DFT results

| crystal | case | method | remark | result |
|---|---|---|---|---|
| hydroxylated rutile SnO₂(110) with 4.7 terminal OH and 4.7 bridging OH per nm² | reaction OH* + H2O2 → OOH* + H2O (surface group's replacement), in-plane supercell area 1.29 nm² | transition-state theory on rev-vdW-DF2//r2SCAN+rVV10 | not checked against measurements; a lower path may exist; sensitive to the slab's thickness | common logarithm of the barrier-crossing frequency per free site, in s⁻¹, from the gas at 1 Torr and 100 °C -4.6; common logarithm of the barrier-crossing frequency per free site, in s⁻¹, from the gas at 1 Torr and 200 °C -3.4; common logarithm of the barrier-crossing frequency per free site, in s⁻¹, from the gas at 1 Torr and 300 °C -2.6; common logarithm of the barrier-crossing frequency per free site, in s⁻¹, from the gas at 1 Torr and 400 °C -2.1; log10 of the rate constant in s⁻¹ from the adsorbed state at 100 °C -0.6; log10 of the rate constant in s⁻¹ from the adsorbed state at 200 °C 2.1 |
| α-cristobalite SiO2(101) with 4.9 single silanols per nm² | reaction O-InEt2* + H2O → O-InEt(OH)* + C2H6 (co-reactant's ligand exchange; following O-H* + InEt3 → O-InEt2* + C2H6; the grafted In is bonded to one O and one OH of the surface), 1.63 nm² cell | transition-state theory on HSE06-D3(BJ)//r2SCAN+rVV10 | r2SCAN+rVV10 missed its lab check on barriers | common logarithm of the reaction rate in s⁻¹ per open site under 1 Torr of reactant gas at 100 °C -2.7; common logarithm of the reaction rate in s⁻¹ per open site under 1 Torr of reactant gas at 200 °C -1.7; common logarithm of the reaction rate in s⁻¹ per open site under 1 Torr of reactant gas at 300 °C -1.0; common logarithm of the reaction rate in s⁻¹ per open site under 1 Torr of reactant gas at 400 °C -0.6; log10 of the rate constant (s⁻¹) for reaction from the adsorbed state at 100 °C -2.0; log10 of the rate constant (s⁻¹) for reaction from the adsorbed state at 200 °C 1.0 |
| Ge(110), with one H on each top Ge atom | etch step (*Ge)(*GeH)2Ge• + BCl3(g) → (*Ge)(*GeH)2GeCl + BCl2(g) (the dangling bond taking Cl from BCl3), 1.36 nm² cell | transition-state theory on HSE06-D3(BJ)//r2SCAN+rVV10 with a ωB97M-V cluster correction | r2SCAN+rVV10 missed its lab check on barriers; semilocal DFT tends to lower or remove radicals' barriers; the products lie above the transition state | log10 of the elementary-step rate per free surface site in s⁻¹ from the gas at p = 1 Torr and T = 25 °C -17.4; log10 of the elementary-step rate per free surface site in s⁻¹ from the gas at p = 1 Torr and T = 250 °C -8.9; log10 of the elementary-step rate per free surface site in s⁻¹ from the gas at p = 1 Torr and T = 600 °C -4.1; log10 of the rate constant in s⁻¹ for reaction from the adsorbed state at 25 °C -12.4; log10 of the rate constant in s⁻¹ for reaction from the adsorbed state at 250 °C -1.6; log10 of the rate constant in s⁻¹ for reaction from the adsorbed state at 600 °C 4.2 |
| fluorinated alpha-Al₂O₃(0001), 10.2 F/nm² | ligand transfer F* + SiBr4 → Br* + SiFBr3, which hands Br to a top Al atom (originally bonded to 2 O and 2 F), 1.37 nm² slab cell | transition-state theory on ωB97M-V//r2SCAN+rVV10 | r2SCAN+rVV10 missed its lab check on barriers; the starting site has a lower form | log10 of the gas-surface reaction rate per open site in s⁻¹ at 1 Torr and 150 °C, gas phase as the initial state -2.3; log10 of the gas-surface reaction rate per open site in s⁻¹ at 1 Torr and 250 °C, gas phase as the initial state -1.9; log10 of the gas-surface reaction rate per open site in s⁻¹ at 1 Torr and 350 °C, gas phase as the initial state -1.5; log10 of the rate constant (s⁻¹) from the adsorbed state at 150 °C 5.4; log10 of the rate constant (s⁻¹) from the adsorbed state at 250 °C 6.7; log10 of the rate constant (s⁻¹) from the adsorbed state at 350 °C 7.5 |
| hydrogen-passivated Si(100)-2×1 surface with one hydrogen atom on each dimer atom | etch step (*Si)2(*SiH)Si• + IF5(g) → (*Si)2(*SiH)SiF + IF4(g) (the dangling bond taking F from IF5), A_cell = 1.18 nm² | transition-state theory on HSE06-D3(BJ)//r2SCAN+rVV10 with a ωB97M-V cluster correction | r2SCAN+rVV10 missed its lab check on barriers; semilocal DFT tends to lower or remove radicals' barriers | log10 of the elementary-step rate per free surface site in s⁻¹ from the gas at p = 1 Torr and T = 25 °C 0.8; log10 of the elementary-step rate per free surface site in s⁻¹ from the gas at p = 1 Torr and T = 250 °C 1.4; log10 of the elementary-step rate per free surface site in s⁻¹ from the gas at p = 1 Torr and T = 600 °C 2.0; log10 of the rate constant in s⁻¹ for reaction from the adsorbed state at 25 °C 6.7; log10 of the rate constant in s⁻¹ for reaction from the adsorbed state at 250 °C 9.5; log10 of the rate constant in s⁻¹ for reaction from the adsorbed state at 600 °C 11.1 |
| fluorinated β-Ga₂O₃ (010) surface with an F coverage of 11.6 nm⁻² | ligand transfer F* + SiF3Cl → Cl* + SiF4, which hands Cl to a top Ga atom (originally bonded to 3 F and 2 O), 1.37 nm² slab cell | transition-state theory on HSE06-D3(BJ)//r2SCAN+rVV10 | r2SCAN+rVV10 missed its lab check on barriers; the barrier may be largely the molecule's release from another site; the surface is metastable, as it has a lower form | log10 of the gas-surface reaction rate per open site in s⁻¹ at 1 Torr and 150 °C, gas phase as the initial state 2.6; log10 of the gas-surface reaction rate per open site in s⁻¹ at 1 Torr and 250 °C, gas phase as the initial state 2.1; log10 of the gas-surface reaction rate per open site in s⁻¹ at 1 Torr and 350 °C, gas phase as the initial state 1.8; log10 of the rate constant (s⁻¹) from the adsorbed state at 150 °C 7.0; log10 of the rate constant (s⁻¹) from the adsorbed state at 250 °C 8.1; log10 of the rate constant (s⁻¹) from the adsorbed state at 350 °C 8.8 |
| hydroxylated w-ZnO(10-10) (3.0 terminal OH, 3.0 bridging OH and 3.0 H₂O per nm²) | reaction O-H* + InMe3 → O-InMe2* + CH4 (first ligand exchange), in-plane supercell area 1.34 nm² | transition-state theory on r2SCAN+rVV10 | this method missed its lab check on barriers | common logarithm of the barrier-crossing frequency per free site, in s⁻¹, from the gas at 1 Torr and 300 °C 4.4; common logarithm of the barrier-crossing frequency per free site, in s⁻¹, from the gas at 1 Torr and 400 °C 3.8 |
| InF₃ (01-12) | ligand transfer F* + HI → I* + HF, which hands I to a top In atom (originally bonded to 6 F), 1.17 nm² slab cell | transition-state theory on ωB97M-V//r2SCAN+rVV10 | r2SCAN+rVV10 missed its lab check on barriers | log10 of the gas-surface reaction rate per open site in s⁻¹ at 1 Torr and 150 °C, gas phase as the initial state 3.9; log10 of the gas-surface reaction rate per open site in s⁻¹ at 1 Torr and 250 °C, gas phase as the initial state 3.8; log10 of the gas-surface reaction rate per open site in s⁻¹ at 1 Torr and 350 °C, gas phase as the initial state 3.7; log10 of the rate constant (s⁻¹) from the adsorbed state at 150 °C 9.9; log10 of the rate constant (s⁻¹) from the adsorbed state at 250 °C 10.5; log10 of the rate constant (s⁻¹) from the adsorbed state at 350 °C 10.8 |
| fivefold site of ScF₃(100) | ligand transfer F* + GeCl4 → Cl* + GeFCl3, which hands Cl to a top Sc atom (originally bonded to 5 F), 1.62 nm² slab cell | transition-state theory on r2SCAN+rVV10 | this method missed its lab check on barriers; the products lie above the transition state | log10 of the gas-surface reaction rate per open site in s⁻¹ at 1 Torr and 150 °C, gas phase as the initial state 2.9; log10 of the gas-surface reaction rate per open site in s⁻¹ at 1 Torr and 250 °C, gas phase as the initial state 2.4; log10 of the gas-surface reaction rate per open site in s⁻¹ at 1 Torr and 350 °C, gas phase as the initial state 2.0; log10 of the rate constant (s⁻¹) from the adsorbed state at 150 °C 6.3; log10 of the rate constant (s⁻¹) from the adsorbed state at 250 °C 7.6; log10 of the rate constant (s⁻¹) from the adsorbed state at 350 °C 8.5 |
| β-Si₃N₄(0001) with F and NH coverages of 6.0 and 6.0 nm⁻², respectively | ligand transfer F* + SOCl2 → Cl* + SOFCl, which hands Cl to a top Si atom (originally bonded to 3 N and 1 F), 1.50 nm² slab cell | transition-state theory on rev-vdW-DF2//r2SCAN+rVV10 | r2SCAN+rVV10 missed its lab check on barriers; a lower path may exist | log10 of the gas-surface reaction rate per open site in s⁻¹ at 1 Torr and 150 °C, gas phase as the initial state -26.7; log10 of the gas-surface reaction rate per open site in s⁻¹ at 1 Torr and 250 °C, gas phase as the initial state -21.5; log10 of the gas-surface reaction rate per open site in s⁻¹ at 1 Torr and 350 °C, gas phase as the initial state -17.9; log10 of the rate constant (s⁻¹) from the adsorbed state at 150 °C -19.0; log10 of the rate constant (s⁻¹) from the adsorbed state at 250 °C -13.1; log10 of the rate constant (s⁻¹) from the adsorbed state at 350 °C -9.0 |
| F-terminated m-ZrO₂(-111) (18.0 F nm⁻²) | ligand transfer F* + AlCl(CH3)2 → Cl* + AlF(CH3)2, which hands Cl to a top Zr atom (originally bonded to 5 F and 3 O; already with 1 Cl in place of as many F), 1.33 nm² slab cell | transition-state theory on ωB97M-V//r2SCAN+rVV10 | r2SCAN+rVV10 missed its lab check on barriers; a lower path may exist; the products lie above the transition state; the starting surface has a lower form; the surface is metastable, as it has a lower form | log10 of the gas-surface reaction rate per open site in s⁻¹ at 1 Torr and 350 °C, gas phase as the initial state 4.3; log10 of the rate constant (s⁻¹) from the adsorbed state at 150 °C 3.3; log10 of the rate constant (s⁻¹) from the adsorbed state at 250 °C 5.0; log10 of the rate constant (s⁻¹) from the adsorbed state at 350 °C 6.2 |
| F-terminated m-HfO₂(-111) (18.3 F nm⁻²) | ligand transfer F* + TiCl4 → Cl* + TiFCl3, which hands Cl to a top Hf atom (originally bonded to 5 F and 3 O; already with 2 Cl in place of as many F; already 2.8 Å from its original site), 1.31 nm² slab cell | transition-state theory on HSE06-D3(BJ)//r2SCAN+rVV10 | r2SCAN+rVV10 missed its lab check on barriers; a higher saddle may lie on the way; a lower path may exist; the barrier may be largely the molecule's release from another site; the starting surface has a lower form; the surface is metastable, as it has a lower form | log10 of the gas-surface reaction rate per open site in s⁻¹ at 1 Torr and 250 °C, gas phase as the initial state -4.3; log10 of the gas-surface reaction rate per open site in s⁻¹ at 1 Torr and 350 °C, gas phase as the initial state -3.6 |
| amorphous Si₂N₂O surface with 1.7 NH₂/nm², 3.4 OH/nm² and 3.4 NH/nm² | etch step (*NH)2(*O)SiF + HCl(g) → (*NH)(*O)SiClF + *NH2 (HCl breaking the Si-N back bond), on the Si atom starting with Si–F (1.59 Å), Si–O (1.64 Å) and Si–N (1.69, 1.71 Å) bonds, rupture of the 1.71 Å bond, 1.18 nm² per cell | transition-state theory on HSE06-D3(BJ)//r2SCAN+rVV10 | r2SCAN+rVV10 missed its lab check on barriers; a higher saddle may lie on the way; its edge-sharing tetrahedra may be unusually reactive; one patch of a glass that a learned potential made; one site of one small amorphous model; the saddle covers only a later part of the step; the surface is metastable, as it has a lower form | log10 of the elementary-step rate per free surface site in s⁻¹ from the gas at p = 1 Torr and T = 250 °C -0.8; log10 of the elementary-step rate per free surface site in s⁻¹ from the gas at p = 1 Torr and T = 600 °C 0.2 |
| GaAs(110) (clean surface) | etch step CH3Cl(g) → CH3 (on 1 As) + Cl (on 1 Ga) (CH3Cl breaking its C-Cl bond), A_cell = 1.35 nm² | transition-state theory on rev-vdW-DF2//r2SCAN+rVV10 | not checked against measurements | log10 of the elementary-step rate per free surface site in s⁻¹ from the gas at p = 1 Torr and T = 25 °C -1.5; log10 of the elementary-step rate per free surface site in s⁻¹ from the gas at p = 1 Torr and T = 250 °C 0.0; log10 of the elementary-step rate per free surface site in s⁻¹ from the gas at p = 1 Torr and T = 600 °C 1.0; log10 of the rate constant in s⁻¹ for reaction from the adsorbed state at 25 °C 1.5; log10 of the rate constant in s⁻¹ for reaction from the adsorbed state at 250 °C 5.7; log10 of the rate constant in s⁻¹ for reaction from the adsorbed state at 600 °C 8.0 |
| clean AlN(10-10) surface | reaction SiH4(g) → SiH3* + H* (dissociative adsorption; SiH3 goes to the Al atom and H to the N atom) at two top atoms that face each other across a trough (bare Al and bare N), in-plane supercell area 1.23 nm² | transition-state theory on ωB97M-V//r2SCAN+rVV10 | r2SCAN+rVV10 missed its lab check on barriers | common logarithm of the barrier-crossing frequency per free site, in s⁻¹, from the gas at 1 Torr and 1100 °C 2.4; common logarithm of the barrier-crossing frequency per free site, in s⁻¹, from the gas at 1 Torr and 1350 °C 2.7; common logarithm of the barrier-crossing frequency per free site, in s⁻¹, from the gas at 1 Torr and 1600 °C 2.9; log10 of the rate constant in s⁻¹ from the adsorbed state at 1100 °C 9.6; log10 of the rate constant in s⁻¹ from the adsorbed state at 1350 °C 10.1; log10 of the rate constant in s⁻¹ from the adsorbed state at 1600 °C 10.4 |
| otherwise bare GaN(10-10) | reaction N2H4(g) + H* → N2H3* + H2(g) (exchange with a surface group; the molecule's H atom bonds to the surface group's H atom, and the rest of the molecule stays on the surface) at a surface Ga atom, in-plane supercell area 1.32 nm² | transition-state theory on ωB97M-V//r2SCAN+rVV10 | not checked against measurements | common logarithm of the barrier-crossing frequency per free site, in s⁻¹, from the gas at 1 Torr and 1100 °C 0.9 |